Calculated properties

| Crystal | Space group | System | Method | Remark | Result | measured |
|---|---|---|---|---|---|---|
| Bi8SeS5Te6 | Pm | - | vdW-DF-cx | - | calculated E<sub>g</sub> 0.36 eV | - |
| trigonal NaLiZnTe<sub>2</sub> | P3m1 | +3% biaxial strain in (0001), no Poisson relaxation | DFT (r2SCAN) | - | harmonic average of the effective mass of holes over crystal directions 0.450 m_e; total energy per atom referenced to zero strain 10.63 meV/atom; mean in-plane normal stress in the tension-positive convention 2.099 GPa | - |
| monoclinic Se<sub>2</sub>Cl | C2/m | - | DFT (LDA) | - | V/N 23.7 Å³/atom | - |
| Sr3PbHf2O9 | P-3m1 | - | DFT (r2SCAN) | - | calculated min. direct gap 3.981 eV | - |
| R-Nb<sub>2</sub>O<sub>5</sub> | - | under uniaxial strain of +1.2% in the [001] direction | DFT (LDA) | - | electron effective mass 0.59 m_e | Nb2O5 (α): electron mass = 4 m_e (oxygen-deficient, n-type, Seebeck effect) |
| orthorhombic CaZrO<sub>3</sub> | Pnma | ε<sub>biax</sub> = +0.8% in the (010) plane | DFT (r2SCAN) | - | calculated E<sub>g</sub> 4.50 eV | - |
| tetragonal ordered AlAs<sub>0.25</sub>Sb<sub>0.75</sub> | I-42m | - | revTPSS | - | V/N 27.7 Å³/atom | - |
| HfNiGa | P-62m | +1% uniaxial strain along [0001] | DFT (PBEsol) | - | density of states within about 0.2 eV of the Fermi energy 0.358 states/eV per atom | - |
| orthorhombic ordered CuIn<sub>0.5</sub>Al<sub>0.5</sub>Se<sub>2</sub> | Ama2 | - | PET-OMat-S (machine-learned potential) | - | Voigt–Reuss–Hill shear modulus 22.51 GPa; isotropic Young's modulus in the Voigt–Reuss–Hill (VRH) scheme 59.55 GPa; maximum phonon frequency at Γ (simulation cell) 375.2 1/cm; ΔE relative to the I-42m configuration 29.95 meV/atom; Voigt-Reuss-Hill Poisson ratio ν<sub>VRH</sub> 0.323; longitudinal sound velocity v<sub>l</sub> (polycrystalline) 4.101 km/s | - |
| rhombohedral WTi<sub>2</sub>Si<sub>2</sub>C<sub>5</sub> | R3m | - | PET-OMAD-S (machine-learned potential) | - | lowest ω<sub>opt</sub>(Γ) (< 0 if imaginary) 56.84 1/cm | - |
| monoclinic IrSnTe<sub>4</sub> | P2/m | - | rVV10 | - | Debye temperature from elastic wave velocities 191.8 K | - |
| ZrNb4Co | P4/mmm | - | DFT (PBEsol) | - | V/N 16.8 Å³/atom | - |
| monoclinic ordered Mg<sub>1.5</sub>Cd<sub>0.5</sub>Hf<sub>2</sub>Co<sub>3</sub> | Pm | - | DFT (r2SCAN) | - | a-axis lattice constant 7.330 Å; lattice parameter b 4.333 Å; unit cell dimension c 7.503 Å; density 9.289 g cm⁻³; mean nearest-neighbor separation 2.599 Å; conventional-cell β 110.0 degrees | - |
| tetragonal CoCuSn | I4mm | under 8 GPa | DFT (r2SCAN) | - | V/N 13.6 Å³/atom | - |
| rhombohedral CuInSn<sub>2</sub>O<sub>6</sub> | R3 | under uniaxial strain of -3% in the [0001] direction | hybrid DFT (HSE06) | doubtful | calculated E<sub>g</sub> 0.42 eV | - |
| monoclinic Ti<sub>5</sub>TeS<sub>3</sub> | Cm | - | DFT (PBEsol) | - | V/N 16.9 Å³/atom | - |